We ran r2SCAN ΔSCF on r2SCAN+rVV10 geometries on a Zr atom (in C6H18N3O3Zr; bonded to 3 N, and to 2 O of the surface) of the adsorbed product of the step O-Zr(NMe2)3* + O3 → O-Zr(NMe2)2(NMeCH2-OOOH)* (earlier: Zr(NMe2)4 binds at O-H and loses NMe2 as HNMe2) on hydroxylated m-ZrO₂(-111) at a bridging OH coverage of 4.5 nm⁻² (coverage 0.75 per nm²) (remark: its lab check passed, but had no case like this; the product may have lower forms; less sure for a transition metal in a compound) and found that its ΔE_B(Zr 3d5/2) relative to the substrate line is -0.69 eV, its initial-state component of the Zr 3d5/2 binding energy shift with respect to the substrate line is -0.68 eV and its ΔBE_final(Zr 3d5/2) vs. substrate peak is -0.01 eV.